First-principles data

gas-phase ligand exchange Cu(Me-amd) + SiH3N(CH3)2 → Cu(N(CH3)2) + SiH3N(C(CH3)(NCH3))(CH3), Me-amd: N,N'-dimethylacetamidinate
functional: ωB97X-D3(BJ)
entropy of the singlet transition state for step 1 of 2 relative to the separated reactants at 298 K and 1 bar: -224.3 J/(mol K)
ZPE correction to the TS enthalpy relative to the isolated reactants (singlet surface, step 1 of 2): 12.1 kJ/mol

beta-Si3N4 (P63/m), As on N's site, charge +1, spin 1/2, on the N site with 3 Si at a mean 1.73 Å, about C3h symmetry, nucleus: Si with 4 N at 1.72 to 1.74 Å, 4.39 Å from the atom with the most spin, mean of 6 alike
functional: HSE06 hybrid DFT
remark: this charge is never the stable one
Voronoi spin population of the atom: 0.001 electrons

SiGe (F-43m) with Sb on 6.25% of the Ge sites (1.5×10²¹ cm⁻³), ordered alloy, periodic array of neutral dopants, at the undoped r2SCAN lattice, no spin-orbit coupling
functional: HSE06 on r2SCAN geometries
remark: not checked against measurements
doped-to-undoped band velocity ratio at the Fermi surface, corrected for supercell band folding: 1.02
spectral weight of the unfolded band at the Fermi surface: 96 %
proportion of the band's wavefunction weight on Sb sites at E = E_F: 8.1 %
site-projected band weight at the Fermi surface (replaced atom, before doping): 3.3 %

the gas-phase dissociative electron attachment e⁻ + Ti(MeCp)Br3 → TiBr3 + MeCp⁻
functional: PBE0-D3(BJ)//ωB97X-D3(BJ)
remark: not checked against measurements
thermochemical threshold E_th(0 K): 1.62 eV

amorphous mixed oxide of indium, gallium and zinc in the atomic proportions 4:2:3, O atom (of a hydroxyl; neighbours Zn at 1.89 Å (which has 4 O), Zn at 1.93 Å (4 O); H at 0.977 Å; 0.98 Å from the defect) at interstitial H (charge +1; as a hydroxyl; nearest metals Zn at 2.4 Å, Zn at 2.5 Å, Zn at 2.6 Å, In at 2.8 Å and In at 3.6 Å)
functional: LAK on r2SCAN geometries
remark: such values missed their lab check; a learned potential made the glass; includes a lasting rearrangement of the glass; the sign means little, as η is near 1
¹⁷O NMR quadrupolar coupling parameter C_Q: -5.89 MHz
η_Q: 0.87

*CH3CH(CH2)OH → *CH3C(CH2)OH + *H over Co(0001)
functional: rev-vdW-DF2
remark: this method missed its lab check
E_a from the adsorbed reactant: 0.20 eV

gas-phase dissociative electron attachment e⁻ + YH(OMe)2 → Y(OMe)2⁻ + H
functional: B2GP-PLYP-D3(BJ)//ωB97X-D3(BJ)
remark: not checked against measurements
thermochemical threshold E_th(0 K): 2.05 eV

amorphous mixed oxide of indium, gallium and zinc in the atomic proportions 1:2:1, In atom (bonded to 5 O and 1 H; to 6 O without the defect; 2.02 Å from the defect) at an O vacancy holding one H (charge +1; as H on metal; the missing O was bonded to 1 In, 2 Ga and 1 Zn; nearest metals Ga at 1.8 Å, In at 2.0 Å, Ga at 2.5 Å, Zn at 2.6 Å and Ga at 3.7 Å)
functional: r2SCAN meta-GGA
remark: such values missed their lab check, which had only other elements; a learned potential made the glass
QCC C_Q for In-115: 92 MHz
η_Q: 0.38